DFT results

r2SCAN+U+rVV10 gives perovskite HoVO3 a volumetric mass density of 7.98 g/cm^3 and an energy above the convex hull of competing phases of -61 meV atom⁻¹.
r2SCAN+rVV10, against HSE06's band edges predicts that Pd on Ag's site in Ag2HgSiTe4 (space group I-42m) has a distance of the deepest charge transition level from the closer band edge of 0.16 eV, a donor ionisation energy (E_C − E_D) of 0.59 eV, an acceptor energy level E_A measured from the top of the valence band of 0.51 eV, a classical energy barrier to non-radiative capture at the defect of 0.34 eV and an acceptor-related emission peak energy of 0.40 eV.
HSE06 hybrid DFT predicts that Na2ZnO2 (space group No. 14) has an enthalpy of formation of -1.41 eV/atom. In experiments on Na2ZnO2 (phase not stated), the formation enthalpy is -188 kcal/mol, or -1.63 eV/atom (298 K).
r2SCAN meta-GGA predicts that Co6GeSi (space group P4/mmm) has a magnetization M of 1.11 μB per atom.
r2SCAN, against HSE06's band edges gives Sb on Te's site in Be4Te3Se (space group P-4m2) a distance of the deepest charge transition level from the closer band edge of 0.75 eV and an acceptor transition level of the dopant relative to the valence-band maximum of 0.75 eV.
r2SCAN+rVV10, with faces that a learned potential relaxed and DFT didn't gives LiZn3Ga (space group No. 63) an E_form of a 5 nm particle from MLFF-relaxed slabs not re-relaxed in DFT of -0.009 eV/atom.
r2SCAN+rVV10 predicts that Y5GeS4 (space group I4/m) has a magnetization M of 0.00 μB per atom.
HSE06 hybrid DFT gives Ba2ZrNb2O9 (space group No. 194) a calculated direct gap E_g^dir of 3.51 eV, a calculated E_g (with SOC) of 3.49 eV, a volumetric mass density of 5.38 g/cm^3 and an energy above the convex hull of competing phases of 83 meV atom⁻¹.
r2SCAN meta-GGA gives the (11-2) surface plane of U2CoGe2 (space group No. 12) a work function of 3.80 eV.
r2SCAN meta-GGA predicts that β-tin germanium (space group No. 141) has an enthalpy of formation of 0.36 eV/atom.
RPBE gives the (103) surface plane of ZrNi5B2 (space group No. 71) an E_ads(N) from RPBE of -1.20 eV.
r2SCAN meta-GGA predicts that BaAg5In (space group No. 119) has a magnetization M of 0.00 μB per atom.
r2SCAN meta-GGA predicts that the (10-10) surface plane of Zr2AlC MAX phase (space group No. 194) has an E_surf of 1.71 J m-2.
the study of a defect (r2SCAN, against HSE06's band edges) predicts that Cd on In's site in bixbyite In2O3 (space group Ia-3) has a mid-gap defect formation energy in the most favourable chemical-potential limit of 1.73 eV.
r2SCAN meta-GGA predicts that the (001) surface plane of Sc3CuN (space group No. 74) (remark: perhaps lowered by a distortion) has an E_surf of 1.73 J m-2.
HSE06 with spin-orbit coupling where it matters, averaged at 300 K, over all directions gives Ni7SnGe12O32 (space group No. 8) (carriers: holes) (remark: without spin-orbit coupling) a ⟨m_h*⟩ (HSE06) of 5.31 m_e.
r2SCAN meta-GGA gives Bi3PtTa12O36 (space group No. 1) (remark: the magnetic order is undecided) a maximum local magnetic moment of 0.50 μ_B, a saturation magnetic polarisation J_s of 0.02 T and an E(lowest non-FM order) − E(FM) of 0.0 meV per magnetic atom.
RPBE predicts that the (0001) surface of ScTi2N2 (space group R-3m) (slab: large) has a RPBE adsorption energy of OH of -2.36 eV.
r2SCAN+U gives MgV4O10 (space group P-1) a shear modulus of 51 GPa and a Young's modulus of elasticity of 125 GPa.
the study of adsorption in HSE06 (starting from r2SCAN's structures) gives the (010) surface plane of ordered Mg0.25Zn0.75O (space group No. 31) (slab: large) an adsorption energy E_ads of CO calculated with the HSE06 hybrid functional of -0.34 eV.
r2SCAN meta-GGA gives the (100) surface plane of Hf2Ti3Ge4 (space group No. 14) (remark: on (100), with the saddle 1.00 eV below the gas) a dissociative adsorption barrier of gas-phase H2O (r2SCAN) of 0.00 eV.
r2SCAN meta-GGA gives Ir2Al3 (space group No. 164) a volumetric mass density of 10.00 g/cm^3, an energy above the convex hull of competing phases of 93 meV atom⁻¹, a cohesive energy of 5.86 eV/atom and a DOS at E_F of 0.55 per eV per atom.
r2SCAN+rVV10 gives In16SiAs15 (space group I-43m) a shear modulus of 25 GPa and a Young's modulus of elasticity of 65 GPa.
r2SCAN meta-GGA gives BaNd2CoO5 (space group Immm) (remark: 4f moments left out) a magnetization M of 0.00 μB per atom.